First-principles data

At the DFT-r2SCAN level, interstitial Au in zinc-blende ZnS (space group F-43m) (remark: this charge state isn't settled) shows a distance from the Au atom to its nearest neighbour, S (charge 0) of 2.27 Å and a distance from the Au atom to its nearest neighbour, S (charge -1) of 2.28 Å.